First-principles data

1. anatase TiO₂ (I41/amd) doped with Ta on 6.25% of the Ti sites (1.8×10²¹ cm⁻³), periodic dopant array, charge state q = 0, cell fixed to the undoped r2SCAN lattice, local symmetry -42m: r²SCAN (remark: not checked against measurements) average Ta nearest-neighbor distance 1.967 Å, smallest interatomic separation between Ta and its nearest neighbors (NN) 1.946 Å, largest first-shell Ta–neighbor separation 2.010 Å, Ta displacement from the substitutional site 0.00 Å, average first-shell distance around the replaced atom in the undoped lattice 1.951 Å